DFT results

PBEsol, harmonic gives Tb2AgZn (P4/mmm) a zinc mean force constant ⟨F⟩ calculated with PBEsol of 51 N/m.